With HSE, we obtain for the O_C defect (next to 3 Ta and 3 Zr) in WTa₂Zr₂C₅ (C2/m) (1 in 15) a density of states N(E) averaged over approximately E_F ± 0.4 eV of 0.219 states/eV per atom.
Calculations on Rh₂MgSrGe₂ (P4mm) with r2SCAN+SOC yield a density of states N(E) averaged over approximately E_F ± 0.4 eV of 0.379 states/eV per atom.
With SG4, we obtain for the neutral Hᵢ defect in AuZr₃C (Cmcm) (30-atom cell) a density of states N(E) averaged over approximately E_F ± 0.4 eV of 0.640 states/eV per atom.
With HSE12, we obtain for the As_Si defect (next to 2 Co and 2 Ni) in NiCo₃Si₈ (P4/mmm) (1 in 32) a density of states N(E) averaged over approximately E_F ± 0.4 eV of 0.185 states/eV per atom.
With SG4, we obtain for LuMn2C2 (Fddd) a density of states N(E) averaged over approximately E_F ± 0.4 eV of 0.729 states/eV per atom.
Calculations on a neutral Cu vacancy in CoNiCuAl2 (P3m1) (30-atom cell) with WC yield a density of states N(E) averaged over approximately E_F ± 0.4 eV of 0.615 states/eV per atom.
Calculations on Zn₂AuPdSr₂ (Pmc2₁) with HSE yield a density of states N(E) averaged over approximately E_F ± 0.4 eV of 0.431 states/eV per atom and an enthalpy of mixing ΔH_mix from the Pnma end members SrPdZn and SrAuZn of 4.055 meV per atom.
Calculations on SnIn₂Au₂Sb (P4̄m2) with optB88-vdW yield a density of states N(E) averaged over approximately E_F ± 0.4 eV of 0.419 states/eV per atom.
Calculations on AgPdSr (Imma) with WC yield a density of states N(E) averaged over approximately E_F ± 0.4 eV of 0.320 states/eV per atom.
With HSE, we obtain for the neutral Vac_Bi defect in Bi₂PdY₆ (P31m) (27-atom cell) a density of states N(E) averaged over approximately E_F ± 0.4 eV of 0.958 states/eV per atom.
With GGA-PBEsol, we obtain for Ti4Co3IrGe4 (Pm) a density of states N(E) averaged over approximately E_F ± 0.4 eV of 0.760 states/eV per atom and an enthalpy of mixing ΔH_mix from the Pnma end members TiIrGe and TiCoGe of 5.239 meV per atom.
With r2SCAN+SOC, we obtain for Mo₂WTaN₄ (C2) a density of states N(E) averaged over approximately E_F ± 0.4 eV of 0.502 states/eV per atom.
Calculations on the Zn_Mg defect in MgCaBa (I4mm) (1 in 9) with AM05 yield a density of states N(E) averaged over approximately E_F ± 0.4 eV of 1.103 states/eV per atom.
With r²SCAN, we obtain for the neutral Vac_Ca defect (site 2 of 3) in Mg₂Ca₆Sr (P4/mmm) (36-atom cell) a density of states N(E) averaged over approximately E_F ± 0.4 eV of 1.038 states/eV per atom.
Calculations on the Al_Ge defect in Cu₃Mg₂Ge (R3̄m) (1 in 4) with TM yield a density of states N(E) averaged over approximately E_F ± 0.4 eV of 0.259 states/eV per atom.
With HSE12s, we obtain for Li substituting for Ni in ZrNiAuAl (P-6m2) (1 in 8) a density of states N(E) averaged over approximately E_F ± 0.4 eV of 0.361 states/eV per atom.
With r²SCAN, we obtain for the Sb_Sn defect (4-fold site) in Sn₃Mg₄Sr₂Ge (C222) (1 in 9) a density of states N(E) averaged over approximately E_F ± 0.4 eV of 0.216 states/eV per atom.
With BEEF-vdW, we obtain for the Bi_Nb defect in NbPbF₆ (Fm3̄m) (1 in 4) a density of states N(E) averaged over approximately E_F ± 0.4 eV of 0.755 states/eV per atom.
With optB88-vdW, we obtain for AlZr₂Mg (P4/mmm) a density of states N(E) averaged over approximately E_F ± 0.4 eV of 0.737 states/eV per atom.
Calculations on the neutral Al_Ni defect (next to 3 Al, 3 Ni and 6 Pt) in Al₂Ni₃Pt₄ (C2/m) (36-atom cell) with HSE yield a density of states N(E) averaged over approximately E_F ± 0.4 eV of 0.514 states/eV per atom.
With BEEF-vdW, we obtain for Sn₄InAg₁₅ (P4/mmm) (remark: doubtful) a density of states N(E) averaged over approximately E_F ± 0.4 eV of 0.331 states/eV per atom.
With HISS, we obtain for MnGdSi (P4/nmm) a density of states N(E) averaged over approximately E_F ± 0.4 eV of 0.431 states/eV per atom, a spin polarization near E_F of -23.97 % and a maximum spin magnetic moment on a single atom of 7.356 μ_B.
Calculations on a neutral In vacancy in Ti4InSbN2 (P-6m2) (32-atom cell) with EV93 yield a density of states N(E) averaged over approximately E_F ± 0.4 eV of 0.637 states/eV per atom.
With HSE, we obtain for Zn₄Sc₂MgCa (R3̄m) a density of states N(E) averaged over approximately E_F ± 0.4 eV of 0.420 states/eV per atom.
Calculations on the Zn_Ga defect in GaRhY (Pnma) (1 in 8) with r2SCAN+SOC yield a density of states N(E) averaged over approximately E_F ± 0.4 eV of 0.559 states/eV per atom.
Calculations on a neutral He interstitial in CrMnSb2O8 (Cmmm) (24-atom cell) with GGA-PBEsol (remark: not the ground state; doubtful: the moment doesn't fit the electron count, so bands are partly filled on this k-mesh) yield a density of states N(E) averaged over approximately E_F ± 0.4 eV of 0.235 states/eV per atom, a spin polarization near E_F of 47.22 %, a total spin magnetic moment of the cell of 13.29 μ_B and a maximum spin magnetic moment on a single atom of 3.129 μ_B.
Calculations on the neutral Vac_Bi defect (site 1 of 2) in Y₅SbBi₄ (Immm) (30-atom cell) with r²SCAN yield a density of states N(E) averaged over approximately E_F ± 0.4 eV of 0.216 states/eV per atom.
Calculations on a 2D sheet of WNbS₃Se with HSE yield a density of states N(E) averaged over approximately E_F ± 0.4 eV of 0.289 states/eV per atom.
Calculations on N substituting for C (site 3 of 3) in Zr2Ta3C5 (C2/m) (1 in 15) with r2SCAN-L yield a density of states N(E) averaged over approximately E_F ± 0.4 eV of 0.251 states/eV per atom.
With vdW-DF2, we obtain for Cd₂RbCsSb₂ (P4mm) a density of states N(E) averaged over approximately E_F ± 0.4 eV of 0.147 states/eV per atom.
With r²SCAN, we obtain for the P_As defect (site 1 of 3) in Cu₃AuBa₂As₄ (C222) (1 in 12) a density of states N(E) averaged over approximately E_F ± 0.4 eV of 0.362 states/eV per atom.
Calculations on a neutral Cu vacancy (next to 8 Cu and 2 Si) in CaCu11Si (P-1) (26-atom cell) with DFT-LDA yield a density of states N(E) averaged over approximately E_F ± 0.4 eV of 0.331 states/eV per atom.